Simulation summary

| Formula | Space group | Case | Theory | Remark | Result |
|---|---|---|---|---|---|
| amorphous Ga-Zn oxide (Ga:Zn = 5:1) | - | O atom (bonded to 3 Ga; 3.83 Å from the defect) at an O vacancy with two H 2.7 and 4.2 Å away (charge +2; as one H on metal and a hydroxyl; the missing O was bonded to 3 Ga; the metals nearest to the vacant site are Ga at 2.0 Å, Ga at 2.1 Å, Ga at 2.4 Å, Ga at 2.8 Å and Ga at 3.4 Å) | HSE06 on r2SCAN geometries | such values missed their lab check; a learned potential made the glass | nuclear quadrupole coupling constant C_Q of ¹⁷O 5.90 MHz |
| Al | #225 | Rh impurity | DFT (r2SCAN) | this method missed its lab check on differences between solutes | Q_vac (equilibrium, from the most stable site) 2.26 eV |
| Ru(0001) (clean) | - | band of the antisymmetric Ti-N stretch of N bonded to two C, Ru and Ti (mixed with the skeletal bend at N bonded to two C, Ru and Ti; one mode per cell) at the reacting site after the step Ti(NMe2)4 → Ti(NMe2)3* + NMe2*, computational cell 1.0 nm² in area | rev-vdW-DF2 | such values missed their lab check in r2SCAN+rVV10; the product may have lower forms | harmonic wavenumber 527 cm-1 |
| amorphous WO3 | - | reaction W-O + HBr → W-Br + H-O of one molecule with one W-O bond, at one 1.91 Å bond picked as typical, with the attacked W bonded to 5 O, and the leaving O to 2 W at an angle of 108° to the bond | r2SCAN on r2SCAN+rVV10 geometries | not checked against measurements; a learned potential made the glass; its cells are open ones, with large voids; the search is unsure in glasses with a metal | energy of the molecular precursor state relative to the gas-phase molecule plus the empty glass -0.32 eV |
| interstitial F near the interface of HfO2/SiO2 on Si(001) (model 2) | - | 0.2 Å into the amorphous SiO2 from interface 3, the second interface of SiO2 with HfO2, bonded to 1 Hf at charge -1, Fermi level at the VBM of Si, against F2 molecules | DFT (r2SCAN) | one site in one model; not checked against measurements | defect formation energy in charge state -1 -3.28 eV |
| Q³ α-cristobalite SiO₂(101) surface (4.9 SiOH nm⁻²) | - | band of the Zr-N stretch of N bonded to two C and Zr (mixed with the rock of CH3 bonded to N; the higher in wavenumber of 2 such; one mode per cell) at the reacting site after the step O-SiMe3* + ZrCp(NMe2)3 → O-Zr(C5H5)(NMe2)2* + SiMe3(NMe2) (earlier: SiMe3(NMe2) binds at O-H and loses NMe2 as HNMe2), computational cell 1.6 nm² in area | rev-vdW-DF2 | the product may have lower forms | d_avg of the bonds involved in the stretching mode 2.034 Å |
| amorphous oxide of In and Ga in the atomic ratio 1:5 | - | Ga atom (bonded to 5 O at 1.86 to 2.13 Å), pristine structure from quench run 7 | r2SCAN with semicore states | such values missed their lab check; a learned potential made the glass; the sign means little, as η is near 1 | C_Q (e²qQ/h) of ⁷¹Ga -15.1 MHz |
| reaction Pt(MeCp)(CH3)3(g) + 18 N2O(g) → Pt(s) + 9 CO2(g) + 8 H2(g) + 18 N2(g) | - | - | ωB97M(2) with measured sublimation enthalpies | the same calculation in ωB97M-V missed its lab check | enthalpy of reaction at 298 K -53.71 eV |
| 4H-SiC | P63mc | S on C's site next to Si on C's site, 4H polytype, charge +2, C1 symmetry | DFT (r2SCAN) | - | mean separation of the defect's silicon atom from 4 neighbouring silicon atoms 2.143 Å; net spin magnetic moment 0 Bohr magnetons |
| hydroxylated monoclinic HfO₂(1̄11) surface bearing 2.3 terminal OH and 2.3 bridging OH per nm² | - | reaction O-H* + O-SiH(NMe2)2* → (O)2SiH(NMe2)* + HNMe2 (later ligand exchange; following O-H* + SiH(NMe2)3 → O-SiH(NMe2)2* + HNMe2; the grafted Si is bonded to one O of the surface), simulation box cross-sectional area: 1.31 nm2 | transition-state theory on r2SCAN+rVV10 | this method missed its lab check on barriers; a higher saddle may lie on the way; other bonds change too | log10 of the first-order rate constant for barrier crossing in 1/s at 100 °C 2.1; log10 of the first-order rate constant for barrier crossing in 1/s at 200 °C 4.5; log10 of the first-order rate constant for barrier crossing in 1/s at 300 °C 6.1; log10 of the first-order rate constant for barrier crossing in 1/s at 400 °C 7.3 |
| Ti₂AlN (titanium aluminum nitride) | #194 | MAX structure, stretched along [21̄1̄0] with every other stress component held at zero | DFT (r2SCAN) | - | true axial stress σt under 1% tensile strain 2.94 GPa; true axial stress σt under 2.5% tensile strain 7.02 GPa; true axial stress σt under 5% tensile strain 12.9 GPa; true axial stress σt under 7.5% tensile strain 17.5 GPa; true axial stress σt under 10% tensile strain 21.3 GPa; true axial stress σt under 12.5% tensile strain 24.7 GPa |
| rock salt AlN with As on 2.08% of the anion sites | - | σ = 0, Al₄₈N₄₇As supercell | DFT (LDA) | not checked against measurements | lattice constant a 4.044 Å |